Simulation summary

r2SCAN run on interstitial O near the interface of amorphous Al2O3 on amorphous InGa3Zn2O8, 1.6 Å into the amorphous InGa3Zn2O8 from interface 2, bonded to 1 O at charge +2, bonded to 2 Ga + 1 Zn at charge -2 (remark: one site in one model; the glass itself may hold the carrier; includes a wider rearrangement of the stack; not converged with the cell's size; the same calculation in HSE06 missed its lab check) finished: transition level above valence band of amorphous InGa3Zn2O8 (+2/+1) = 0.30 eV